DFT results

formula	symmetry	system	functional	density of states within about 0.4 eV of the Fermi level [states/eV per atom]
CrMg₂MoN₄	P3̄m1	m/n superlattice, m = 2, n = 2	r2SCAN-L	0.098
SnSb (tin antimonide)	Pmna	m/n superlattice, m = 2, n = 2	rSCAN	0.453